[GGA-PBEsol] SnCdZn₂Pd₄ (P4/mmm, No. 123) (remark: without LO-TO splitting): highest zone-center phonon = 198 cm-1